Formula; Space group; Case; Method; Remark; Result
AgAl3(001) surface; No. 13; thickness t = 12.1 Å; LDA; doubtful; D(E) averaged from about 0.2 eV below to about 0.2 eV above EF 0.439 states/eV per atom
Nb2CN; No. 166; -; PBEsol; -; cell volume per atom 10.8 Å^3/atom